Crystal, Symmetry, Functional, Calculated band gap [eV]
C8H16LiNO, #2, HSE06, 3.89
C11H13N5NiOS4, #4, r2SCAN+rVV10, 1.22
LaW8O24, I4/mmm, r2SCAN+U, 0.00
BaGeAs2O8, #12, HSE06, 5.09
C10H12O8, #2, r2SCAN+rVV10, 3.29
TiF3, Cmmm, r2SCAN+U, 1.22
rubidium fluoroborate, #63, HSE06, 9.77
C12H16AuS8, #1, r2SCAN+rVV10, 0.00
NiFe, #187, HSE06, 0.00
CePbCs2Se4, #10, HSE06, 1.24
TiCeO3Br, #12, HSE06, 2.58
BiAgMg2, #123, r2SCAN, 0.00